Computed values

- amorphous SiO2 with a surface OH density of 4.1 nm⁻², band of the antisymmetric Si-O stretch of O bonded to two Si (one mode per cell) at the reacting site after the step O-H* + SiMe3(NEt2) → O-SiMe2(NEt2)* + CH4, 1.5 nm² cell: r²SCAN+rVV10 (remark: one small patch, and a learned potential made the glass; the product may have lower forms) ⟨d⟩ of the stretching bonds 1.615 angstrom, Cartesian interatomic force constant along the bond 26.5 eV/Å²